r2SCAN+rVV10 run on otherwise clean Ge(001)-2×1, reaction C(CH3)3* → H* + CH2C(CH3)2(g) (β-hydride elimination; the group's β H atom goes to a surface Ge atom that is two bonds from its site) at the two atoms of one dimer (Ge-C(CH3)3 and Ge-H), 2.56 nm² cell finished: transition-state interatomic distance of the H–Ge bond made in the reaction = 1.63 Å, d(C–H) at the TS (bond cleaved) = 1.88 Å, R(Ge-C) in the transition-state geometry, shorter of the two bonds broken = 2.34 Å, TS bond length of the longer of the two Ge–C bonds that are cleaved = 3.08 Å, lower bound on the TS imaginary frequency = 595 1/cm